DFT results

With r²SCAN+rVV10 shifted to the HSE06 gap, we obtain for RbCl5 [Cm, #8] a nb(589 nm) of 1.54, a n (λ = 589 nm, E at 14° to c) of 1.93 and a n (λ = 589 nm, E at 44° to a) of 2.28.
With r²SCAN shifted to the HSE06 gap, we obtain for Sr5O(PO4)3 [P6_3/m, #176] a refractive index at 589 nm (E ⊥ c) of 1.65 and a refractive index nc at 589 nm of 1.63.